SCAN predicts that FeMnPt₂ (P4/mmm, no. 123) (on the lattice of MnFeNi2) has a computed band gap of 0.0 eV. GLLB-SC gives MgZnO2 (P3m1) a computed band gap of 3.9 eV. As measured, Mg0.5Zn0.5O (alloy) has a band gap of 4.5 eV (film, metastable solid solution). vdW-DF-cx gives S₅Te₃W₄ (P3m1, no. 156) (-1% uniaxial strain along [1-100]) a computed band gap of 0.0 eV. mBJ gives Pb2ZrTiO6 (Pmm2) a computed band gap of 3.0 eV. DFT (PBEsol) gives Br₂HNaZn (Pmmm, no. 47) a computed band gap of 1.5 eV. DFT (PBE) gives Ni₂Sc (Fd-3m, no. 227) (+1% biaxial strain in the (001) plane) a computed band gap of 0.0 eV. HSE06 hybrid DFT predicts that GaGe₂S₅Sb (P3m1, no. 156) has a computed band gap of 0.6 eV. DFT (PBEsol) predicts that stannite copper manganese tin sulfide (I-42m, no. 121) (+2% biaxial strain in the (110) plane) has a computed band gap of 0.0 eV. Measurements on unstrained Cu2MnSnS4 (stannite, I-42m) find a band gap of 1.59 eV (direct). LDA (VWN) predicts that SSeZn₂ (P3m1, no. 156) (+1% biaxial strain in the (0001) plane) has a computed band gap of 1.1 eV. GW (G0W0 from PBE) predicts that Al2PAs (R3m) (+1% biaxial strain in the (0001) plane, other dimensions held) has a computed band gap of 2.1 eV. DFT (PBE) predicts that Mn3Ni3SbP2 (P-6) (+2.4% biaxial strain in the (0001) plane, other dimensions held) has a computed band gap of 0.0 eV. r2SCAN+rVV10 gives Ga4S3Se3 (P2/m) (on the lattice of In4S3Se3) a computed band gap of 0.0 eV.